Computed values

Within r2SCAN+rVV10, the reaction Si-H* + Si(nPr)Cl3 → Si-Si(nPr)Cl2* + HCl (ligand exchange on a hydrogen-ended surface) on H-terminated Si(100)-(2×1) with one H per dimer atom (lateral cell area of 1.18 nm²) (remark: not checked against measurements) is found to have an activation energy from the adsorbed state of 1.85 eV, a ΔE‡ measured from the infinitely separated reactants of 1.48 eV, a reverse reaction barrier relative to the adsorbed product state of 1.18 eV and a max(Ej − Ei) over all states i and later states j of the reaction path, including the desorbed state of 1.85 eV.
The etch step (*O)2Si(OH)2 + H2O(g) → (*O)Si(OH)3 + *OH (H2O breaking the Si-O back bond; once the site has reacted with 1 H2O) on SiO2(101) surface in the α-cristobalite phase with a silanol number of 4.9 OH/nm² (single silanols) (1.63 nm² slab model) was studied in RPBE//r2SCAN+rVV10 (remark: r2SCAN+rVV10 missed its lab check on barriers; a higher saddle may lie on the way), where its activation energy from the adsorbed state equals 1.55 eV, its transition-state energy minus the sum of the isolated reactant energies equals 1.14 eV and its back-reaction barrier equals 0.89 eV.